First-principles data

Crystal, Symmetry, Case, Functional, Remark, Result
"Sc-doped wurtzite GaN with Sc on 50% of cation sites, filling adjacent (0001) planes one after another", -, "variable-cell relaxation to zero stress, Ga24Sc24N48 supercell", HSE06, the same calculation in r2SCAN+rVV10 missed its lab check, optical permittivity perpendicular to c 5.56; optical permittivity along c 5.49
H interstitial in an amorphous In-Zn mixed oxide (In:Zn = 1:3 by moles of metal), -, mean across samples, r2SCAN + transition-state theory, "a learned potential made the glass; the activation energy is too high, to judge by measurements", "log10 of the defect's diffusivity in cm²/s (at 100 °C, Fermi level at the conduction band minimum, with trapping at charge -1) -18.7; log10 of the defect's diffusivity in cm²/s (at 200 °C, Fermi level at the conduction band minimum, with trapping at charge -1) -15.0; log10 of the defect's diffusivity in cm²/s (at 300 °C, Fermi level at the conduction band minimum, with trapping at charge -1) -12.5; log10 of the defect's diffusivity in cm²/s (at 400 °C, Fermi level at the conduction band minimum, with trapping at charge -1) -10.8"
GaSb, "F-43m, No. 216", "substitutional Sn on the Sb sublattice at an anti-phase boundary on (110), net charge -1, measured from its energy on the bulk site", HSE06 on r2SCAN geometries (VASP), not checked against measurements, "site energy (1.2 Å from the fault's middle, beside 3 Ga and 1 Sb) -0.228 eV; site energy (3.2 Å from the fault's middle, beside 4 Ga) 0.023 eV"
non-crystalline Al2O3 with 7.2 surface OH groups per square nanometer, -, "reaction O-H* + Hf(NMe2)4 → O-Hf(NMe2)3* + HNMe2 (Hf(NMe2)4 = tetrakis(dimethylamido)hafnium) at a full inhibitor layer of butylphosphonic acid (bound by BuPO3H2 + OH* → PC4H10O3* + H2O; 5.4 per nm²), 1.11 nm² slab cell, gas phase at 10 Pa", transition-state theory on optB88-vdW//r2SCAN+rVV10, "not checked against measurements; from a constrained structure, not a true saddle; one patch of a glass that a learned potential made; the final products' energy is unknown; the reference layer relaxed to a lower form; the slab has a lower form; with estimated vibrations", "log10 of the net rate per site in s⁻¹, ignoring competing reactions (150 °C) -174.1; log10 of the net rate per site in s⁻¹, ignoring competing reactions (250 °C) -141.9; log10 of the net rate per site in s⁻¹, ignoring competing reactions (350 °C) -119.9"
solid Ru(C5Me5)2, -, "molecular crystal, space group Cmce, 2 formula units per primitive cell, hypothetical packing copied from the Fe analogue", r2SCAN+rVV10//rev-vdW-DF2, the same calculation in rev-vdW-DF2 missed its lab check on differences between like compounds; melting and decomposition are ignored, log10 of the vapor pressure in Pa (25 °C) -3.0; log10 of the vapor pressure in Pa (75 °C) -0.3; log10 of the vapor pressure in Pa (125 °C) 1.7; log10 of the vapor pressure in Pa (175 °C) 3.3; sublimation temperature at a vapor pressure of 1 Torr 410 K
electron-impact polar dissociation of Y(SH) gas to SH⁻ + Y⁺, -, -, B2GP-PLYP-D3(BJ)//ωB97X-D3(BJ), not checked against measurements; a ground state's spin is unsure, thermochemical threshold energy at 0 K 7.92 eV
intermediate of the gas-phase ligand exchange Mo(CH2CHCH2)Cp(CO)2 + AlCl3 → MoCpCl(CO)2 + Al(CH2CHCH2)Cl2, -, "singlet, both breaking and forming bonds present", ωB97X-D3(BJ), -, entropy at 298 K and 1 bar relative to the separated reactants -183.2 J/(mol K); total Hirshfeld charge on the first reactant's atoms 0.28 e
"Ti(OiPr)4 adsorbed on TiN(111), with a full layer of O in the places of the next N, and H on one O in three", -, "undissociated, 0.62 molecules/nm²", vdW-DF2, not checked against measurements; an idealized termination, adsorption energy (negative if bound) -1.49 eV
c-In2O3, -, "niobium-for-indium substitution (Nb_In), 1 × 10²⁰ cm⁻³ defects in the +2 charge state on C2 indium sites, excluding phonon scattering by free carriers", PBEsol (partly with r2SCAN force constants) + T-matrix and Boltzmann transport, the same calculation in r2SCAN missed its lab check on dopants that give free carriers, lattice thermal conductivity at 300 K (with only the defect's mass change) 12.7 W/(m K)
"Y,Nb:HfO2, orthorhombic Pbcn, 3.12% Y + 3.12% Nb on cation sites", -, "stress-free, Hf30YNbO64 SQS supercell, one configuration", r2SCAN+rVV10, -, effective coordination number of Y 5.8; mean bond length of Y 2.223 Å; effective coordination number of Hf 5.8; mean bond length of Hf 2.080 Å; effective coordination number of Nb 5.6; mean bond length of Nb 1.986 Å
amorphous In-Ga-Zn oxide (In:Ga:Zn = 5:1:3), -, "O atom (bonded to 1 In and 3 Zn; 3.67 Å from the defect) at an O vacancy (charge +2; the missing O was bonded to 3 In; nearest metals In at 2.3 Å, In at 2.6 Å, In at 2.6 Å, Zn at 2.9 Å and In at 2.9 Å)", HSE06 on r2SCAN geometries, such values missed their lab check; a learned potential made the glass, quadrupole coupling C_Q of ¹⁷O 3.17 MHz
wurtzite GaN co-doped with Mg (37.5% of cation sites) and W (12.5% of cation sites), -, "stress-free, Ga24Mg18W6N48 SQS supercell, one configuration", HSE06, not checked against measurements, electromechanical coupling kt² 8.0 %
gas-phase fragmentation of the rearranged PbOCl⁺ cation to PbCl⁺ and atomic oxygen, -, -, ωB97M-V//ωB97X-D3(BJ), not checked against measurements, dissociation energy at 0 K 1.73 eV
tetragonal P4mm BaTiO3(001) ferroelectric capacitor with Pt(001) electrodes under short-circuit boundary conditions, -, "13 cation planes thick, ending in BaO, fcc Pt strained to fit the film, abrupt single-domain model, planes counted from the interface that the polarization points away from", r2SCAN+rVV10, not checked against measurements, out-of-plane polar cation-anion offset in cation plane 1 0.36 Å; out-of-plane polar cation-anion offset in cation plane 2 0.13 Å; out-of-plane polar cation-anion offset in cation plane 3 0.17 Å; out-of-plane polar cation-anion offset in cation plane 4 0.16 Å; out-of-plane polar cation-anion offset in cation plane 5 0.16 Å; out-of-plane polar cation-anion offset in cation plane 6 0.16 Å
HCOOH* dissociation to CHOH* + O* on Cl/Mo(110) with 5.3 Cl atoms/nm², -, 1.12 nm² of surface per periodic cell, RPBE//rev-vdW-DF2, "the barrier may be too high, as the path starts above the reactants' lowest state; the layer rearranges into a higher form than its reference, and a lower one may exist; any barrier to entering the layer is left out", energy of the transition state relative to the gas-phase reactant 0.31 eV
Mn-doped tetragonal (P42/nmc) Hf0.5Zr0.5O2 with Mn on 3.12% of cation sites and compensating vacancies on 1.56% of O sites, -, "stress-free, Zr16Hf15MnO63 SQS supercell, one configuration", r2SCAN+rVV10, -, volume per cation site 33.23 Å³; net spin moment of the cell (from a start with parallel spins) 5 μB
amorphous phase of In-Ga-Zn-O with 4:2:3 cation stoichiometry, -, "Zn atom (bonded to 4 O; to 5 O without the defect; 3.38 Å from the defect) at interstitial H (charge -1; as H on metal; nearest metals In at 1.8 Å, In at 2.0 Å, Ga at 2.8 Å, Zn at 3.3 Å and Zn at 3.4 Å)", HSE06 on r2SCAN geometries, such values missed their lab check; a learned potential made the glass; usually not the lowest form at this charge; includes a lasting rearrangement of the glass, quadrupole coupling C_Q of ⁶⁷Zn -27.7 MHz
Ruddlesden-Popper Sr4Ti3O10, -, "(001) film at -1% biaxial strain, space group Cmce", LDA, not checked against measurements, strain energy relative to the stress-free cell 42.3 meV per formula unit; mean in-plane stress (positive if tensile) -3.4 GPa
ZnInGaO4, "R3m, No. 160", "silicon-for-zinc substitution (Si_Zn), ordered cell, q = +2, no phonon-electron scattering, isotropic average", HSE06 (partly with r2SCAN force constants) + T-matrix and Boltzmann transport, "the same calculation in r2SCAN missed its lab check on dopants that give free carriers; the defect's scattering is probably a little low; the real, disordered material conducts heat much less well", lattice thermal conductivity at 300 K (1e17 defects/cm³) 25.4 W/(m K); lattice thermal conductivity at 300 K (1e18 defects/cm³) 25.1 W/(m K); lattice thermal conductivity at 300 K (1e19 defects/cm³) 23.5 W/(m K); lattice thermal conductivity at 300 K (1e20 defects/cm³) 17.5 W/(m K); lattice thermal conductivity at 300 K (1e21 defects/cm³) 9.41 W/(m K)
silicon–hydrogen bond scission in Si(OH)F2-H on reaction with OH⁻ under aqueous conditions, -, "3 extra explicit H2O, [etchant] = 1 M, associative pathway", DLPNO-CCSD(T)/CBS//B3LYP-D4 plus ωB97M-V/SMD solvation, this method missed its lab check, Gibbs energy of the product complex relative to the separated reactants (25 °C) -140.8 kJ/mol
aqueous cleavage of the Ga-O bond of [Ga(OH)3-OSi(OH)3]⁻ (a cluster model of a silicate of Ga) by F⁻, -, "3 additional explicit waters, etchant concentration 1 mol/L, via initial coordination of the entering group to the metal", ωB97M-V/C-PCM//B3LYP-D4, "this method missed its lab check; the change with temperature is unreliable; continuum solvation is poor at so high a charge; the metal has fewer neighbors than in many solids, so may react far more easily than its film; the metal may hold too few waters; ωB97M-V's barriers on metals are below measured ones; forms with a further bridge, which can be much lower, were left out", "log10 of the Eyring rate per bond in s⁻¹ (80 °C, 1 mol/L of etchant) 3.7"
α-cristobalite SiO2(101) surface with 4.9 single silanol groups per nm², -, "band of the O-H stretch of weakly hydrogen-bonded OH bonded to Si (the lower in wavenumber of 2 such; one mode per cell) at the reacting site after the step O-H* + HfBr4 → O-HfBr3* + HBr, cell covering 1.6 square nanometres", rev-vdW-DF2, not checked against measurements; the product may have lower forms, "infrared intensity (per cell, field normal to the surface) 120 km/mol"
gas-phase reaction Si(NMe2)4 → SiH(NMe2)3 + MeN=CH2, -, -, ωB97M(2)//PBE0-D3(BJ), not checked against measurements, reaction enthalpy at 298 K 164.2 kJ/mol
gas-phase DEA channel Ni(CO)2(NH3) + e⁻ → Ni(CO)2⁻ + NH3, -, -, B2GP-PLYP-D3(BJ)//ωB97X-D3(BJ), not checked against measurements; the double hybrid and the other functionals disagree; spin-contaminated, thermochemical threshold energy at 0 K 2.52 eV
NH2/NH-terminated β-Si3N4(0001) with 6.0 NH2 nm⁻² and 6.0 NH nm⁻², -, "N atom (in C10H24N3W; bonded to 2 C and W) of the adsorbed product of the step N-H* + W(NtBu)2(NMe2)2 → N-W(NtBu)2(NMe2)* + HNMe2, 0.67 nm⁻² coverage", r2SCAN ΔSCF on r2SCAN+rVV10 geometries, "its lab check passed, but had no case like this; the product may have lower forms", "core-level N 1s binding energy (from the vacuum level of the adsorbate-free surface, calibrated to one measured line) 402.55 eV; core-level N 1s binding-energy shift (relative to the substrate's own line) 2.13 eV; initial-state part of the N 1s shift (relative to the substrate's own line) 2.02 eV; final-state (screening) part of the N 1s shift (relative to the substrate's own line) 0.11 eV"
splitting of adsorbed C2 into 2 adsorbed carbon atoms on the (100) face of CoSi terminated by cobalt and silicon, -, -, harmonic transition-state theory on r2SCAN+rVV10//rev-vdW-DF2, the same calculation in rev-vdW-DF2 missed its lab check on barriers; the surface itself rearranges; the slab's lower magnetic state isn't used, "log10 of the forward rate constant in s⁻¹ (200 °C) -11.9; log10 of the forward rate constant in s⁻¹ (300 °C) -7.6; log10 of the forward rate constant in s⁻¹ (400 °C) -4.5; log10 of the backward rate constant in s⁻¹ (300 °C, per site at unit coverages) 5.0"
Sc-doped tetragonal (P42/nmc) ZrO2 with Sc on 6.25% of cation sites and compensating vacancies on 1.56% of O sites, -, "in-plane cell vectors of the polar phase's (001) plane scaled by -1% biaxial strain, own orientation of lowest energy, one special quasi-random Zr30Sc2O63 cell", r2SCAN+rVV10, this method missed its lab check, energy relative to the polar Pca21 film 9.1 meV per formula unit
clean molybdenum (110) versus OH-terminated amorphous SiO2 (4.1 OH/nm²), -, "initial uptake of tricarbonyl(cycloheptatriene)molybdenum after the inhibitor (dimethylamino)trimethylsilane (100 Pa; a layer with a one-molecule gap in each cell wherever it stays), at 10 Pa precursor", transition-state theory on optB88-vdW//r2SCAN+rVV10 (no better than guessing on published processes), "r2SCAN+rVV10 missed its lab check on sticking probabilities; first steps on ideal surfaces, not a film's selectivity; one patch of a glass that a learned potential made; the limits are for a further step that takes 1 s or no time; the slab has a lower form; this approach missed its lab check on selectivity; uptake on Mo(110) may be too high; uptake on SiO2 is rough", lower limit of log10 of the uptake rate on Mo(110) over that on SiO2 (150 °C) 10.8; lower limit of log10 of the uptake rate on Mo(110) over that on SiO2 (250 °C) 9.8; upper limit of log10 of the uptake rate on Mo(110) over that on SiO2 (150 °C) 14.4; upper limit of log10 of the uptake rate on Mo(110) over that on SiO2 (250 °C) 15.1
amorphous phase of In-Ga-Zn-O with 1:3:2 cation stoichiometry, -, "O atom (bonded to 2 Ga and 1 Zn at 1.85 to 1.96 Å), non-defective cell, melt-quench realization 3", HSE06 on r2SCAN geometries, such values missed their lab check; a learned potential made the glass, quadrupole coupling C_Q of ¹⁷O 3.99 MHz
unimolecular gas-phase decomposition of C2HCl3 to CCl2 + CHCl, -, parent molecule: trichloroethylene, PBE0-D3(BJ)//ωB97X-D3(BJ), not checked against measurements; a ground state's spin is unsure, bond dissociation energy at 0 K 6.01 eV
gaseous SiHMe(OEt)2, -, name: diethoxy(methyl)silane (DEMS), CCSD(T)//ωB97X-D3(BJ), not checked against measurements, vertical ionization energy 10.38 eV; adiabatic ionization energy 9.48 eV
C2/m β-Ga2O3 with 5.56% S-for-O substitution (3.2×10²¹ dopants per cm³), -, "periodic array of neutral dopants, site beside 3 Ga (1 of them tetrahedral), at the undoped r2SCAN lattice, no spin-orbit coupling", TASK on r2SCAN geometries, not checked against measurements, "dopant scattering potential for electrons (rms matrix element times cell volume, between states 0.87 Å⁻¹ apart and 1.74 eV from the band edge) 8 eV Å³"